According to TASK, a Si dangling bond back-bonded to three O atoms near the Si(111)/SiO2 interface, model 2 (1.2 Å deep in a-SiO2, measured from interface 1) (remark: one site in one model; one charge is only metastable; the same calculation in HSE06 missed its lab check) has a transition level above valence band of Si (+1/0) of -0.30 eV.